Benchmark for cubic K2SnBr6

Lattice constant a
- calculated, PBEsol: 10.52 Å
- calculated, r²SCAN: 10.64 Å
- calculated, PBE: 10.85 Å
- experiment: 10.5 Å (J1_1 (K2PtCl6 type), diffraction)
- experiment: 10.48 Å (K2PtCl6 type)